DFT results

•Si≡O3 defect near the SiO₂/Si(111) interface, d_int = 4.8 Å (in a-SiO₂, from interface #2) / HISS (remark: one site in one model; shallow levels aren't counted) / stable charge with the Fermi level at the VBM of Si: 1 e / stable charge with the Fermi level at the CBM of Si: 0.00 e